Relaxed structures from a DFT study of the reaction O-Sn(tBu)(NMe2)2* + H2O → O-Sn(tBu)(NMe2)(OH)* + HNMe2 (co-reactant's ligand exchange; following O-H* + Sn(tBu)(NMe2)3 → O-Sn(tBu)(NMe2)2* + HNMe2; the grafted Sn is bonded to one O of the surface) on hydroxylated bixbyite In2O3(111), with 3.4 bridging OH per nm²

They can include metastable forms and reference structures, such as a clean host or a free molecule. Learned potentials proposed many of the starting structures, and made any amorphous part.

A slab (C8H34In48N2O79Sn), relaxed in r2SCAN+rVV10 with the first 49 atoms held:
172
Lattice="14.3236 0 0 -7.1618 12.4046 0 0 0 27.5" pbc="T T F"
H 4.276 0.312 6.001
H 11.913 3.546 6
H 5.291 8.563 6
H 0.086 6.326 6.257
H -1.729 9.163 6.256
H 1.632 9.319 6.257
O 4.125 0.157 6.938
O 12.12 3.493 6.937
O 5.232 8.755 6.94
O -0.043 6.332 7.211
O 1.694 9.202 7.21
O -1.659 9.272 7.21
O 3.449 5.996 7.622
O -3.696 6.416 7.621
O 0.241 12.394 7.621
O 8.838 3.029 7.812
O 5.363 3.233 7.812
O 7.277 6.14 7.812
O 10.528 0.13 7.859
O 2.008 3.218 7.858
O 8.942 9.052 7.859
In -1.904 5.331 8.169
In 3.492 8.091 8.17
In -1.595 11.385 8.169
In 3.666 1.933 8.328
In 7.031 1.986 8.265
In 10.812 2.209 8.328
In 9.084 5.096 8.264
In 5.364 5.319 8.264
In 7 8.26 8.328
In -0.003 8.269 8.389
In 1.7 5.216 8.525
In -3.497 8.32 8.525
In 1.79 11.269 8.525
In 0.347 2.245 8.673
In -5.394 10.978 8.673
In 5.04 11.583 8.672
O 1.87 0.644 8.817
O 12.826 1.298 8.816
O 6.782 10.46 8.818
O -0.257 4.351 9.133
O 3.517 10.007 9.134
O -3.268 10.448 9.133
O 5.279 0.783 9.196
O 11.002 4.181 9.196
O 5.198 7.437 9.195
O -1.653 7.294 9.305
O 1.667 7.327 9.305
O -0.021 10.185 9.306
O 5.45 4.943 10.33
O 8.72 5.161 10.339
O 7.33 2.212 10.356
O 3.478 2.354 10.52
O 7.451 8.207 10.513
O 10.53 1.829 10.579
O 1.955 4.888 10.689
O -3.908 8.261 10.675
O 1.95 11.661 10.726
O 0.304 2.035 10.831
O -5.562 11.136 10.828
O 5.259 11.645 10.838
In 2.058 0.868 11.135
In 12.552 1.351 11.139
In 5.411 1.299 11.205
In 10.478 4.008 11.221
In 5.568 7.069 11.205
In 6.886 10.175 11.161
In 0.017 4.153 11.288
In -3.589 10.323 11.287
In 3.576 10.34 11.317
In 7.156 4.102 11.39
In 1.795 6.935 11.44
In 8.901 6.964 11.441
In -2.067 7.382 11.437
In 3.825 4.218 11.481
In 0.261 10.505 11.464
In 8.753 1.183 11.615
O -0.274 6.272 11.761
O 1.873 9.03 11.779
O -1.598 9.531 11.753
O -1.903 3.409 11.894
O -3.266 12.377 11.916
O 5.189 9.035 11.958
O 10.845 5.902 12.121
O 3.756 6.434 12.131
O 6.853 0.059 12.171
O 5.559 3.056 12.389
O 7.012 6.025 12.35
O 8.871 3.266 12.455
O 12.731 0.942 13.254
O 1.631 0.985 13.259
O 7.225 10.464 13.265
O 9.035 7.488 13.431
O -3.906 10.167 13.425
O 0.293 3.985 13.478
O 3.319 4.095 13.502
O 3.595 10.686 13.483
O 9.048 0.737 13.714
O -1.884 7.622 13.757
In -0.358 6.076 13.924
O 1.49 6.989 13.859
In 2.105 9.107 13.936
In -1.806 9.671 13.917
O 0.351 10.224 13.864
In -1.632 3.109 14.034
In 5.376 9.438 14.139
In -3.743 12.309 14.053
In -7.132 12.374 14.193
In 3.514 6.104 14.323
In 10.651 6.348 14.303
In 7.137 0.051 14.37
In 10.979 0.23 14.38
In 1.88 2.912 14.433
In 7.293 6.321 14.419
In 8.746 9.291 14.432
In 5.191 3.242 14.497
In 8.932 2.973 14.591
O 10.957 2.356 14.794
O -1.971 5.096 14.799
O 5.468 5.335 14.828
O 3.771 8.184 14.789
O -1.91 11.558 14.766
O 6.944 2.156 14.854
O 8.961 5.11 14.907
O 3.614 1.774 15.012
O 6.93 8.305 15.037
O 5.688 11.307 15.341
O 0.06 1.945 15.383
O -5.449 11.398 15.364
O -4.075 8.157 15.671
O 2.388 4.705 15.82
H 5.19 11.479 16.16
H -0.065 1.937 16.338
H -5.415 11.519 16.318
H -0.248 10.104 16.438
O 3.437 12.198 16.4
H 1.787 5.075 16.475
H 4.089 2.489 16.571
H -4.249 7.997 16.604
H 1.511 10.34 16.601
H 3.875 3.988 16.746
N 0.355 12.106 16.719
O 4.563 3.3 16.869
N 9.058 2.763 16.962
H 10.277 4.473 17.009
C 0.532 10.663 16.964
H 6.962 3.015 17.142
H 11.163 2.951 17.064
H -1.72 11.973 17.055
H 6.099 1.2 17.173
H 7.913 4.49 17.249
C 6.291 0.155 17.41
Sn 9.249 0.708 17.425
C 10.273 3.463 17.429
C 7.879 3.435 17.541
H 0.458 10.418 18.029
H 6.377 0.037 18.5
H 10.294 3.542 18.524
H 7.867 3.386 18.636
H 4.636 12.355 18.975
H 2.721 10.641 19.279
H 11.539 1.647 19.407
C 9.744 0.403 19.554
C 11.254 0.62 19.645
C 2.254 11.37 19.946
H 1.178 11.185 19.965
H 9.254 2.415 20.248
H 7.922 1.265 20.401
C 9.006 1.375 20.466
H 11.585 0.414 20.672
H 2.634 11.181 20.959
H 9.294 1.182 21.508

A slab (C8H34In48N2O79Sn), relaxed in r2SCAN+rVV10 with the first 49 atoms held:
172
Lattice="14.3236 0 0 -7.1618 12.4046 0 0 0 27.5" pbc="T T F"
H 4.276 0.312 6.001
H 11.913 3.546 6
H 5.291 8.563 6
H 0.086 6.326 6.257
H -1.729 9.163 6.256
H 1.632 9.319 6.257
O 4.125 0.157 6.938
O 12.12 3.493 6.937
O 5.232 8.755 6.94
O -0.043 6.332 7.211
O 1.694 9.202 7.21
O -1.659 9.272 7.21
O 3.449 5.996 7.622
O -3.696 6.416 7.621
O 0.241 12.394 7.621
O 8.838 3.029 7.812
O 5.363 3.233 7.812
O 7.277 6.14 7.812
O 10.528 0.13 7.859
O 2.008 3.218 7.858
O 8.942 9.052 7.859
In -1.904 5.331 8.169
In 3.492 8.091 8.17
In -1.595 11.385 8.169
In 3.666 1.933 8.328
In 7.031 1.986 8.265
In 10.812 2.209 8.328
In 9.084 5.096 8.264
In 5.364 5.319 8.264
In 7 8.26 8.328
In -0.003 8.269 8.389
In 1.7 5.216 8.525
In -3.497 8.32 8.525
In 1.79 11.269 8.525
In 0.347 2.245 8.673
In -5.394 10.978 8.673
In 5.04 11.583 8.672
O 1.87 0.644 8.817
O 12.826 1.298 8.816
O 6.782 10.46 8.818
O -0.257 4.351 9.133
O 3.517 10.007 9.134
O -3.268 10.448 9.133
O 5.279 0.783 9.196
O 11.002 4.181 9.196
O 5.198 7.437 9.195
O -1.653 7.294 9.305
O 1.667 7.327 9.305
O -0.021 10.185 9.306
O 7.344 2.204 10.35
O 5.463 4.948 10.323
O 8.721 5.169 10.341
O 3.477 2.348 10.509
O 7.448 8.202 10.522
O 10.535 1.829 10.581
O 1.949 4.893 10.68
O -3.908 8.264 10.679
O 1.953 11.662 10.726
O 0.305 2.031 10.835
O -5.562 11.141 10.833
O 5.261 11.643 10.839
In 12.555 1.348 11.145
In 2.06 0.874 11.151
In 5.418 1.283 11.196
In 10.487 4.007 11.223
In 5.565 7.071 11.208
In 6.889 10.176 11.167
In 0.017 4.152 11.296
In -3.59 10.327 11.295
In 3.578 10.341 11.318
In 7.169 4.099 11.373
In 3.822 4.222 11.438
In 1.784 6.938 11.444
In 8.904 6.966 11.447
In -2.064 7.38 11.442
In 0.263 10.502 11.464
In 8.76 1.181 11.616
O -0.286 6.262 11.765
O 1.878 9.038 11.771
O -1.599 9.533 11.756
O -1.902 3.401 11.903
O -3.263 12.384 11.929
O 5.191 9.037 11.96
O 10.838 5.904 12.121
O 3.757 6.432 12.128
O 6.86 0.057 12.173
O 5.573 3.049 12.343
O 6.986 6.006 12.373
O 8.875 3.264 12.454
O 12.737 0.933 13.261
O 1.654 0.998 13.289
O 7.227 10.46 13.278
O 3.327 4.078 13.445
O 9.026 7.48 13.438
O -3.91 10.176 13.431
O 0.302 3.984 13.479
O 3.596 10.679 13.493
O 9.053 0.739 13.723
O 1.481 7.004 13.796
O -1.881 7.619 13.763
In -0.348 6.063 13.947
In 2.108 9.1 13.931
In -1.815 9.67 13.919
O 0.351 10.22 13.863
In -1.619 3.102 14.046
In 5.373 9.428 14.139
In -3.732 12.344 14.079
In -7.118 12.379 14.205
In 3.457 6.071 14.314
In 10.655 6.344 14.304
In 7.144 0.037 14.371
In 10.987 0.225 14.394
In 5.169 3.187 14.402
In 7.293 6.302 14.425
In 8.746 9.289 14.435
In 1.898 2.955 14.491
In 8.936 2.964 14.588
O 6.931 2.153 14.843
O 10.963 2.351 14.807
O -1.979 5.09 14.791
O 3.775 8.151 14.779
O -1.91 11.561 14.765
O 8.958 5.101 14.911
O 5.458 5.257 14.927
O 3.655 1.834 15.048
O 6.92 8.281 15.042
O 5.686 11.304 15.342
O 0.058 1.947 15.388
O -5.438 11.404 15.376
O 2.215 4.805 15.714
O -4.082 8.155 15.67
H 5.211 11.465 16.175
H -0.08 1.965 16.341
H -5.411 11.533 16.33
H -0.208 10.071 16.425
O 3.428 12.198 16.413
H 2.707 4.739 16.547
H 5.021 5.279 16.575
H -4.23 8.011 16.609
H 1.543 10.344 16.604
N 0.348 12.086 16.714
N 9.011 2.758 16.958
H 10.178 4.502 17.041
C 0.554 10.646 16.959
H 6.008 1.119 17.104
H 6.913 2.94 17.122
H 11.108 3.006 17.064
H -1.713 11.86 17.087
H 7.809 4.454 17.209
C 6.269 0.105 17.399
Sn 9.231 0.706 17.427
C 10.205 3.484 17.441
C 7.81 3.405 17.52
O 4.568 5.214 17.457
H 4.596 6.109 17.805
H 0.476 10.398 18.023
H 6.373 0.05 18.492
H 10.225 3.543 18.537
H 7.792 3.376 18.616
H 4.612 12.384 19
H 2.712 10.655 19.297
H 11.497 1.676 19.416
C 9.712 0.416 19.562
C 11.22 0.649 19.661
H 1.161 11.185 19.97
C 2.234 11.381 19.958
H 9.195 2.427 20.243
H 7.876 1.261 20.396
C 8.959 1.385 20.465
H 11.546 0.454 20.691
H 2.61 11.201 20.974
H 9.244 1.2 21.509

A slab (C8H34In48N2O79Sn), relaxed in r2SCAN+rVV10 with the first 49 atoms held:
172
Lattice="14.3236 0 0 -7.1618 12.4046 0 0 0 27.5" pbc="T T F"
H 4.276 0.312 6.001
H 11.913 3.546 6
H 5.291 8.563 6
H 0.086 6.326 6.257
H -1.729 9.163 6.256
H 1.632 9.319 6.257
O 4.125 0.157 6.938
O 12.12 3.493 6.937
O 5.232 8.755 6.94
O -0.043 6.332 7.211
O 1.694 9.202 7.21
O -1.659 9.272 7.21
O 3.449 5.996 7.622
O -3.696 6.416 7.621
O 0.241 12.394 7.621
O 8.838 3.029 7.812
O 5.363 3.233 7.812
O 7.277 6.14 7.812
O 10.528 0.13 7.859
O 2.008 3.218 7.858
O 8.942 9.052 7.859
In -1.904 5.331 8.169
In 3.492 8.091 8.17
In -1.595 11.385 8.169
In 3.666 1.933 8.328
In 7.031 1.986 8.265
In 10.812 2.209 8.328
In 9.084 5.096 8.264
In 5.364 5.319 8.264
In 7 8.26 8.328
In -0.003 8.269 8.389
In 1.7 5.216 8.525
In -3.497 8.32 8.525
In 1.79 11.269 8.525
In 0.347 2.245 8.673
In -5.394 10.978 8.673
In 5.04 11.583 8.672
O 1.87 0.644 8.817
O 12.826 1.298 8.816
O 6.782 10.46 8.818
O -0.257 4.351 9.133
O 3.517 10.007 9.134
O -3.268 10.448 9.133
O 5.279 0.783 9.196
O 11.002 4.181 9.196
O 5.198 7.437 9.195
O -1.653 7.294 9.305
O 1.667 7.327 9.305
O -0.021 10.185 9.306
O 5.46 4.946 10.325
O 8.721 5.17 10.342
O 7.34 2.207 10.352
O 3.481 2.352 10.509
O 7.45 8.204 10.521
O 10.532 1.828 10.581
O 1.948 4.891 10.683
O -3.907 8.258 10.677
O 1.951 11.663 10.726
O 0.303 2.034 10.832
O -5.56 11.141 10.831
O 5.262 11.646 10.84
In 2.062 0.875 11.135
In 12.553 1.35 11.149
In 5.419 1.287 11.195
In 10.481 4.009 11.222
In 5.568 7.071 11.208
In 6.89 10.177 11.169
In 0.008 4.154 11.291
In -3.589 10.319 11.289
In 3.578 10.343 11.317
In 7.165 4.102 11.377
In 3.819 4.224 11.449
In 1.788 6.936 11.448
In -2.064 7.377 11.444
In 8.902 6.967 11.456
In 0.263 10.502 11.463
In 8.76 1.181 11.619
O -0.283 6.264 11.767
O 1.877 9.037 11.771
O -1.596 9.53 11.754
O -1.911 3.403 11.901
O -3.26 12.378 11.918
O 5.192 9.038 11.959
O 10.836 5.904 12.126
O 3.762 6.426 12.131
O 6.859 0.058 12.173
O 5.564 3.05 12.353
O 6.994 6.011 12.371
O 8.87 3.264 12.456
O 12.746 0.945 13.267
O 1.672 1.018 13.264
O 7.231 10.468 13.277
O 9.025 7.484 13.448
O -3.905 10.158 13.419
O 0.282 3.98 13.468
O 3.317 4.075 13.463
O 3.592 10.685 13.484
O 9.049 0.743 13.729
O 1.494 6.998 13.801
O -1.875 7.617 13.765
In -0.34 6.062 13.95
In 2.108 9.103 13.931
In -1.813 9.667 13.918
O 0.349 10.222 13.87
In -1.633 3.107 14.049
In 5.377 9.438 14.137
In -3.744 12.32 14.05
In -7.102 12.388 14.205
In 3.495 6.083 14.326
In 10.651 6.347 14.309
In 7.139 0.041 14.368
In 10.99 0.223 14.404
In 5.171 3.217 14.415
In 7.278 6.305 14.435
In 1.872 2.945 14.458
In 8.749 9.297 14.45
In 8.93 2.965 14.589
O 10.956 2.349 14.813
O -1.978 5.095 14.797
O 3.776 8.167 14.779
O -1.919 11.568 14.756
O 6.919 2.156 14.858
O 8.951 5.101 14.917
O 5.449 5.27 14.899
O 6.922 8.294 15.04
O 3.649 1.83 15.087
O 5.667 11.327 15.321
O -5.423 11.433 15.344
O 0.09 1.939 15.388
O 2.18 4.797 15.688
O -4.069 8.163 15.671
H 5.247 11.453 16.188
H 0.122 1.867 16.349
H -5.295 11.767 16.251
H -0.264 10.086 16.437
O 3.396 12.181 16.412
H 3.055 1.317 16.538
H 2.305 4.783 16.641
H -4.208 8.037 16.613
H 1.49 10.339 16.622
N 0.316 12.095 16.721
N 9.014 2.753 16.964
H 10.208 4.48 17.034
C 0.503 10.653 16.972
H 5.998 1.148 17.087
H 6.922 2.964 17.114
H 11.114 2.97 17.079
H -1.751 11.896 17.073
H 7.838 4.466 17.222
O 2.47 0.939 17.262
C 6.237 0.13 17.392
Sn 9.213 0.698 17.43
C 10.216 3.467 17.444
C 7.822 3.414 17.525
H 0.418 10.41 18.037
H 3.015 0.91 18.052
H 6.33 0.079 18.486
H 10.231 3.535 18.54
H 7.798 3.373 18.621
H 4.584 12.353 19.011
H 2.667 10.642 19.307
H 11.485 1.648 19.422
C 9.687 0.405 19.567
C 11.196 0.624 19.669
H 1.119 11.188 19.977
C 2.195 11.374 19.965
H 9.189 2.422 20.246
H 7.858 1.268 20.4
C 8.943 1.382 20.469
H 11.518 0.43 20.701
H 2.567 11.192 20.983
H 9.226 1.197 21.514

A slab (C6H27In48NO79Sn), relaxed in r2SCAN+rVV10 with the first 49 atoms held:
162
Lattice="14.3236 0 0 -7.1618 12.4046 0 0 0 27.5" pbc="T T F"
H 4.276 0.312 6.001
H 11.913 3.546 6
H 5.291 8.563 6
H 0.086 6.326 6.257
H -1.729 9.163 6.256
H 1.632 9.319 6.257
O 4.125 0.157 6.938
O 12.12 3.493 6.937
O 5.232 8.755 6.94
O -0.043 6.332 7.211
O 1.694 9.202 7.21
O -1.659 9.272 7.21
O 3.449 5.996 7.622
O -3.696 6.416 7.621
O 0.241 12.394 7.621
O 8.838 3.029 7.812
O 5.363 3.233 7.812
O 7.277 6.14 7.812
O 10.528 0.13 7.859
O 2.008 3.218 7.858
O 8.942 9.052 7.859
In -1.904 5.331 8.169
In 3.492 8.091 8.17
In -1.595 11.385 8.169
In 3.666 1.933 8.328
In 7.031 1.986 8.265
In 10.812 2.209 8.328
In 9.084 5.096 8.264
In 5.364 5.319 8.264
In 7 8.26 8.328
In -0.003 8.269 8.389
In 1.7 5.216 8.525
In -3.497 8.32 8.525
In 1.79 11.269 8.525
In 0.347 2.245 8.673
In -5.394 10.978 8.673
In 5.04 11.583 8.672
O 1.87 0.644 8.817
O 12.826 1.298 8.816
O 6.782 10.46 8.818
O -0.257 4.351 9.133
O 3.517 10.007 9.134
O -3.268 10.448 9.133
O 5.279 0.783 9.196
O 11.002 4.181 9.196
O 5.198 7.437 9.195
O -1.653 7.294 9.305
O 1.667 7.327 9.305
O -0.021 10.185 9.306
O 7.339 2.213 10.348
O 5.461 4.949 10.323
O 8.722 5.171 10.341
O 3.47 2.351 10.509
O 7.452 8.203 10.521
O 10.537 1.829 10.571
O 1.945 4.893 10.681
O -3.906 8.266 10.684
O 1.955 11.658 10.722
O 0.304 2.031 10.836
O -5.556 11.14 10.834
O 5.263 11.644 10.84
In 12.554 1.348 11.143
In 2.059 0.872 11.152
In 5.404 1.298 11.189
In 10.484 4.012 11.221
In 5.569 7.07 11.207
In 6.891 10.176 11.165
In 0.01 4.153 11.295
In -3.583 10.329 11.303
In 3.579 10.339 11.319
In 7.165 4.104 11.378
In 3.817 4.229 11.444
In 1.787 6.936 11.45
In 8.905 6.967 11.454
In -2.065 7.383 11.451
In 0.264 10.484 11.454
In 8.766 1.183 11.593
O -0.286 6.263 11.771
O 1.882 9.035 11.775
O -1.602 9.533 11.772
O -1.911 3.399 11.902
O -3.261 12.388 11.942
O 5.194 9.038 11.958
O 6.853 0.05 12.123
O 10.841 5.903 12.128
O 3.762 6.433 12.125
O 5.554 3.06 12.34
O 8.876 3.262 12.45
O 6.995 6.011 12.372
O 12.728 0.937 13.263
O 1.652 0.993 13.288
O 7.232 10.46 13.274
O 9.031 7.47 13.449
O -3.897 10.179 13.447
O 0.284 3.974 13.473
O 3.3 4.094 13.452
O 3.596 10.681 13.49
O 9.056 0.732 13.698
O 1.489 7.002 13.802
O -1.878 7.619 13.779
O 0.344 10.225 13.849
In 2.102 9.108 13.942
In -1.64 3.1 14.047
In -0.342 6.06 13.953
In -1.807 9.672 13.951
In 5.375 9.425 14.135
In -3.726 12.345 14.096
In -7.121 12.376 14.198
In 7.124 0.043 14.272
In 3.489 6.083 14.322
In 10.651 6.336 14.316
In 10.985 0.219 14.396
In 5.156 3.21 14.408
In 7.276 6.29 14.438
In 8.749 9.284 14.435
In 1.881 2.941 14.468
In 8.92 2.948 14.584
O 6.916 2.146 14.787
O 10.948 2.343 14.834
O -1.98 5.086 14.798
O 3.774 8.162 14.775
O -1.9 11.576 14.815
O 8.945 5.082 14.932
O 5.444 5.263 14.897
O 6.924 8.283 15.035
O 3.643 1.845 15.051
O 5.681 11.307 15.331
O 0.049 1.941 15.387
O -5.442 11.405 15.377
O 2.168 4.803 15.697
O -4.084 8.149 15.68
H 5.23 11.445 16.18
H -0.092 1.947 16.339
H -5.415 11.528 16.331
O 0.437 12.094 16.447
O 3.441 12.166 16.426
H 2.361 4.77 16.638
H -4.242 8.006 16.617
H -0.448 12.19 16.819
N 8.929 2.629 16.981
H 10.998 3.012 17.099
H 6.832 2.553 17.196
H 7.523 4.177 17.199
H 9.97 4.442 17.161
Sn 9.168 0.574 17.389
C 7.674 3.15 17.548
C 10.069 3.408 17.507
H 7.696 3.166 18.647
H 10.093 3.406 18.604
H 1.99 10.263 18.919
H -0.194 11.543 19.194
H 3.527 11.026 19.324
C 1.808 12.365 19.481
C 2.466 10.991 19.579
H 6.976 0.828 19.731
C 0.324 12.271 19.823
H 10.73 1.064 20.158
H 9.211 1.95 20.35
C 9.669 0.96 20.395
H 2.376 10.618 20.607
H 0.214 11.939 20.864
H 9.598 0.613 21.434

A slab (C6H27In48NO79Sn), relaxed in r2SCAN+rVV10 with the first 49 atoms held:
162
Lattice="14.3236 0 0 -7.1618 12.4046 0 0 0 27.5" pbc="T T F"
H 4.276 0.312 6.001
H 11.913 3.546 6
H 5.291 8.563 6
H 0.086 6.326 6.257
H -1.729 9.163 6.256
H 1.632 9.319 6.257
O 4.125 0.157 6.938
O 12.12 3.493 6.937
O 5.232 8.755 6.94
O -0.043 6.332 7.211
O 1.694 9.202 7.21
O -1.659 9.272 7.21
O 3.449 5.996 7.622
O -3.696 6.416 7.621
O 0.241 12.394 7.621
O 8.838 3.029 7.812
O 5.363 3.233 7.812
O 7.277 6.14 7.812
O 10.528 0.13 7.859
O 2.008 3.218 7.858
O 8.942 9.052 7.859
In -1.904 5.331 8.169
In 3.492 8.091 8.17
In -1.595 11.385 8.169
In 3.666 1.933 8.328
In 7.031 1.986 8.265
In 10.812 2.209 8.328
In 9.084 5.096 8.264
In 5.364 5.319 8.264
In 7 8.26 8.328
In -0.003 8.269 8.389
In 1.7 5.216 8.525
In -3.497 8.32 8.525
In 1.79 11.269 8.525
In 0.347 2.245 8.673
In -5.394 10.978 8.673
In 5.04 11.583 8.672
O 1.87 0.644 8.817
O 12.826 1.298 8.816
O 6.782 10.46 8.818
O -0.257 4.351 9.133
O 3.517 10.007 9.134
O -3.268 10.448 9.133
O 5.279 0.783 9.196
O 11.002 4.181 9.196
O 5.198 7.437 9.195
O -1.653 7.294 9.305
O 1.667 7.327 9.305
O -0.021 10.185 9.306
O 7.339 2.214 10.348
O 5.461 4.95 10.323
O 8.723 5.172 10.341
O 3.47 2.351 10.509
O 7.452 8.203 10.521
O 10.537 1.829 10.571
O 1.944 4.894 10.682
O -3.906 8.266 10.684
O 1.955 11.658 10.722
O 0.304 2.031 10.836
O -5.556 11.14 10.834
O 5.263 11.644 10.84
In 12.555 1.349 11.142
In 2.059 0.871 11.153
In 5.404 1.298 11.189
In 10.484 4.013 11.221
In 5.57 7.071 11.207
In 6.892 10.176 11.165
In 0.01 4.153 11.296
In -3.583 10.329 11.303
In 3.58 10.338 11.318
In 7.165 4.104 11.378
In 3.816 4.229 11.444
In 1.787 6.936 11.45
In 8.905 6.967 11.454
In -2.064 7.383 11.452
In 0.264 10.484 11.454
In 8.764 1.184 11.59
O -0.286 6.263 11.771
O 1.881 9.035 11.776
O -1.601 9.532 11.772
O -1.911 3.398 11.904
O -3.261 12.388 11.943
O 5.195 9.038 11.959
O 6.853 0.049 12.123
O 10.842 5.903 12.129
O 3.762 6.434 12.125
O 5.553 3.061 12.338
O 8.877 3.264 12.449
O 6.996 6.011 12.371
O 12.729 0.937 13.263
O 1.651 0.992 13.289
O 7.235 10.459 13.274
O 9.032 7.47 13.449
O -3.896 10.179 13.448
O 0.283 3.974 13.474
O 3.299 4.094 13.451
O 3.597 10.679 13.486
O 9.054 0.734 13.694
O 1.489 7.003 13.803
O -1.877 7.619 13.781
In 2.103 9.109 13.943
O 0.345 10.227 13.852
In -1.64 3.101 14.049
In -0.341 6.06 13.954
In -1.806 9.673 13.951
In 5.377 9.425 14.138
In -3.726 12.344 14.097
In -7.122 12.374 14.202
In 7.124 0.043 14.275
In 3.489 6.083 14.322
In 10.651 6.336 14.317
In 10.983 0.221 14.38
In 5.156 3.21 14.406
In 7.276 6.289 14.438
In 8.75 9.283 14.436
In 1.881 2.94 14.467
In 8.92 2.95 14.582
O 6.916 2.146 14.78
O 10.948 2.344 14.838
O -1.98 5.086 14.799
O 3.773 8.163 14.779
O -1.899 11.577 14.815
O 8.945 5.081 14.933
O 5.444 5.263 14.898
O 6.925 8.281 15.035
O 3.643 1.845 15.05
O 5.693 11.295 15.337
O 0.047 1.94 15.387
O -5.439 11.405 15.378
O 2.167 4.802 15.696
O -4.085 8.147 15.682
H 5.206 11.451 16.164
H -0.093 1.944 16.339
H -5.415 11.526 16.332
O 3.437 12.149 16.398
O 0.436 12.1 16.462
H 2.359 4.77 16.638
H -4.249 7.999 16.618
H -0.449 12.198 16.833
N 8.916 2.622 16.98
H 10.979 3.028 17.12
H 6.818 2.524 17.173
H 7.489 4.155 17.165
H 9.932 4.444 17.214
Sn 9.184 0.571 17.381
C 7.648 3.134 17.529
C 10.042 3.403 17.531
H 7.657 3.161 18.626
H 10.06 3.372 18.63
H 2.301 10.25 18.788
H 0.616 10.699 19.072
H 4.18 11.91 19.32
C 1.639 10.838 19.428
C 2.042 12.31 19.464
C 10.641 0.048 19.958
H 7.217 0.662 19.975
H 10.958 1.092 20.005
C 8.248 0.71 20.334
H 8.537 1.761 20.397
H 1.699 10.424 20.443
H 3.558 12.037 20.971
H 8.257 0.306 21.355

A slab (C6H27In48NO79Sn), relaxed in r2SCAN+rVV10 with the first 49 atoms held:
162
Lattice="14.3236 0 0 -7.1618 12.4046 0 0 0 27.5" pbc="T T F"
H 4.276 0.312 6.001
H 11.913 3.546 6
H 5.291 8.563 6
H 0.086 6.326 6.257
H -1.729 9.163 6.256
H 1.632 9.319 6.257
O 4.125 0.157 6.938
O 12.12 3.493 6.937
O 5.232 8.755 6.94
O -0.043 6.332 7.211
O 1.694 9.202 7.21
O -1.659 9.272 7.21
O 3.449 5.996 7.622
O -3.696 6.416 7.621
O 0.241 12.394 7.621
O 8.838 3.029 7.812
O 5.363 3.233 7.812
O 7.277 6.14 7.812
O 10.528 0.13 7.859
O 2.008 3.218 7.858
O 8.942 9.052 7.859
In -1.904 5.331 8.169
In 3.492 8.091 8.17
In -1.595 11.385 8.169
In 3.666 1.933 8.328
In 7.031 1.986 8.265
In 10.812 2.209 8.328
In 9.084 5.096 8.264
In 5.364 5.319 8.264
In 7 8.26 8.328
In -0.003 8.269 8.389
In 1.7 5.216 8.525
In -3.497 8.32 8.525
In 1.79 11.269 8.525
In 0.347 2.245 8.673
In -5.394 10.978 8.673
In 5.04 11.583 8.672
O 1.87 0.644 8.817
O 12.826 1.298 8.816
O 6.782 10.46 8.818
O -0.257 4.351 9.133
O 3.517 10.007 9.134
O -3.268 10.448 9.133
O 5.279 0.783 9.196
O 11.002 4.181 9.196
O 5.198 7.437 9.195
O -1.653 7.294 9.305
O 1.667 7.327 9.305
O -0.021 10.185 9.306
O 7.339 2.213 10.348
O 5.461 4.949 10.323
O 8.722 5.172 10.341
O 3.47 2.351 10.509
O 7.452 8.203 10.521
O 10.537 1.829 10.571
O 1.944 4.894 10.682
O -3.906 8.266 10.684
O 1.955 11.658 10.722
O 0.304 2.031 10.836
O -5.556 11.14 10.834
O 5.263 11.644 10.84
In 12.554 1.348 11.143
In 2.059 0.872 11.152
In 5.404 1.298 11.189
In 10.484 4.013 11.221
In 5.57 7.07 11.207
In 6.891 10.176 11.165
In 0.01 4.153 11.296
In -3.583 10.329 11.303
In 3.579 10.338 11.318
In 7.165 4.104 11.378
In 3.816 4.229 11.444
In 1.787 6.937 11.45
In 8.905 6.967 11.454
In -2.064 7.383 11.452
In 0.264 10.484 11.453
In 8.765 1.184 11.592
O -0.286 6.263 11.771
O 1.881 9.035 11.776
O -1.601 9.533 11.772
O -1.911 3.398 11.903
O -3.261 12.388 11.942
O 5.195 9.038 11.958
O 6.853 0.049 12.123
O 10.841 5.903 12.129
O 3.762 6.434 12.125
O 5.553 3.061 12.339
O 8.877 3.263 12.449
O 6.996 6.011 12.372
O 12.728 0.937 13.263
O 1.652 0.993 13.288
O 7.233 10.46 13.274
O 9.031 7.47 13.45
O -3.897 10.179 13.447
O 0.283 3.974 13.474
O 3.299 4.094 13.452
O 3.596 10.679 13.487
O 9.055 0.733 13.696
O 1.489 7.003 13.802
O -1.877 7.619 13.78
In 2.103 9.109 13.943
O 0.345 10.227 13.853
In -1.641 3.1 14.049
In -0.341 6.06 13.954
In -1.807 9.672 13.951
In 5.376 9.425 14.136
In -3.726 12.345 14.096
In -7.122 12.376 14.2
In 7.124 0.042 14.274
In 3.489 6.083 14.322
In 10.651 6.336 14.317
In 10.984 0.219 14.388
In 5.156 3.21 14.406
In 7.276 6.289 14.438
In 8.749 9.284 14.436
In 1.881 2.941 14.468
In 8.922 2.948 14.583
O 6.916 2.145 14.781
O 10.949 2.343 14.84
O -1.98 5.086 14.799
O 3.773 8.163 14.777
O -1.901 11.577 14.815
O 8.946 5.081 14.933
O 5.444 5.263 14.897
O 6.924 8.282 15.035
O 3.643 1.845 15.051
O 5.686 11.302 15.334
O 0.049 1.94 15.387
O -5.441 11.405 15.377
O 2.167 4.803 15.696
O -4.083 8.15 15.68
H 5.219 11.447 16.174
H -0.092 1.945 16.34
H -5.415 11.528 16.332
O 3.427 12.15 16.405
O 0.424 12.103 16.462
H 2.353 4.774 16.638
H -4.238 8.008 16.619
H -0.463 12.205 16.827
N 8.917 2.625 16.98
H 10.984 3.005 17.129
H 6.818 2.551 17.167
H 7.509 4.174 17.16
H 9.956 4.435 17.205
Sn 9.171 0.572 17.384
C 7.654 3.152 17.525
C 10.05 3.395 17.531
H 7.66 3.18 18.622
H 10.06 3.373 18.631
H 2.311 10.255 18.791
H 0.614 10.678 19.046
C 1.628 10.831 19.42
H 4.154 11.938 19.367
C 2.008 12.309 19.467
H 7.161 0.626 19.943
C 10.595 0.068 19.989
H 10.897 1.117 20.039
C 8.185 0.692 20.321
H 8.454 1.748 20.39
H 1.676 10.415 20.435
H 3.497 12.062 21.005
H 8.184 0.286 21.341
